Simulation summary

| crystal | space group | case | method | remark | surface formation energy [J m-2] |
|---|---|---|---|---|---|
| AlCo5Si2(0001) surface | R-3m | - | r2SCAN | - | 2.31 |
| Pd12TiY3(100) surface | Im-3m | - | r2SCAN | - | 1.75 |
| AlCuMn2(103) surface | P4/mmm | - | r2SCAN | - | 1.67 |
| Mn8Ca5Sr3O24(111) surface | Pm | - | r2SCAN | - | 1.37 |
| Pd15P2(21-31) surface | R-3 | - | r2SCAN | - | 1.54 |
| Rb4Ba6Ni5Ir5O30 | P-3m1 | (10-10) surface | r2SCAN | - | 0.75 |
| Bi4Ba3Cs2(11-1) surface | P2_1/c | - | r²SCAN+rVV10 | - | 0.46 |
| half-Heusler SnNiTi(210) surface | - | spin-unpolarized | r2SCAN | - | 2.15 |
| Pt5Cd4In8 | Amm2 | (051) surface | r2SCAN | - | 0.80 |
| WVB2(114) surface | I4_1md | - | r2SCAN | - | 3.49 |
| CdZn2BAs4 | I-42m | (112) surface | r²SCAN+rVV10 | - | 0.37 |
| Rh3CoFe4(321) surface | Im-3m | - | r2SCAN | - | 2.36 |
| Mn2VC(110) surface | Pnma | - | r2SCAN | - | 2.42 |
| Sn2BaS2(20-21) surface | P-3m1 | - | r²SCAN+rVV10 | perhaps lowered by a distortion | 0.52 |
| Ti2ON2(011) surface | Iba2 | - | r2SCAN | - | 1.47 |
| Mg9Bi2Te6(010) surface | C2 | - | r²SCAN+rVV10 | - | 0.45 |
| Be4Ge5As6Po(331) surface | F-43m | - | r2SCAN | may be polar | 0.91 |
| Fe10Mo2Dy(130) surface | Immm | - | r2SCAN | - | 2.38 |
| NiMnTiHfSi2(2-1-12) surface | P31m | - | r²SCAN+rVV10 | - | 2.28 |
| Ga4SnSb2Se | I-42m | (211) surface | r²SCAN+rVV10 | - | 0.67 |
| LiBe4H4(BH4)5 | I-4 | (101) surface | r2SCAN | perhaps lowered by a distortion | 0.24 |
| TmB18C3(010) surface | Imm2 | - | r2SCAN | - | 2.90 |
| Cu3Au-type Mn3Ge(100) surface | - | - | r2SCAN | - | 1.53 |
| TlNaBr4(110) surface | P2_12_12_1 | - | r²SCAN+rVV10 | - | 0.18 |